First-principles data

Within HSE06-D3//r2SCAN+rVV10, Hf(MeCp)2Me(OMe) adsorbed on α-cristobalite SiO2(101) with 4.9 single silanols per nm² (associative (non-dissociative) adsorption at 0.61 nm⁻²) (remark: the same calculation in r2SCAN+rVV10 missed its lab check) is found to have an adsorption energy (negative if bound) of -1.23 eV.

Within optB88-vdW//rev-vdW-DF2, Ru(Me-amd)2(CO)2 adsorbed on Ru(0001) (Me-amd: N,N'-dimethylacetamidinate) (remark: the same calculation in rev-vdW-DF2 missed its lab check) is found to have an adsorption energy (negative if bound) of -3.50 eV and a formation energy (against Ru(s), CH4(g), NH3(g), H2O(g) and H2(g)) of 9.18 eV.

Within LAK on r2SCAN geometries, an In atom (bonded to 5 O; 2.66 Å from the defect) at interstitial H (charge -1; as a hydroxyl; nearest metals In at 2.5 Å, In at 2.7 Å, Zn at 2.7 Å, In at 2.8 Å and Ga at 3.0 Å) in amorphous In-Ga-Zn oxide (In:Ga:Zn = 2:1:1) (remark: such values missed their lab check, which had only other elements; a learned potential made the glass; metals trap two of the electrons, and in HSE06 such forms are almost never as stable as charge +1; includes a lasting rearrangement of the glass; the sign means little, as η is near 1) is found to have a quadrupole coupling C_Q of ¹¹⁵In of 186 MHz.

Within r2SCAN+rVV10, the band of the rock of CH3 bonded to N (mixed with the antisymmetric N-C stretch of CH3 bonded to N; the 2nd highest in wavenumber of 4 such; 3 modes per cell) at the reacting site after the step N-H* + HfCp(NMe2)3 → N-Hf(C5H5)(NMe2)2* + HNMe2 on β-Si₃N₄(0001) with NH₂ and NH coverages of 6.0 and 6.0 nm⁻² (cell covering 1.5 square nanometres) (remark: such values missed their lab check in r2SCAN+rVV10; the product may have lower forms) is found to have a harmonic wavenumber of the band's lowest mode of 1148 cm-1 and a harmonic wavenumber of the band's highest mode of 1157 cm-1.